Y4As3Te (Pmmm), neutral Te vacancy, 32-atom cell, from the pure elements; LDA (remark: doubtful: it includes the strain energy of another functional's geometry); formation enthalpy 3.98 eV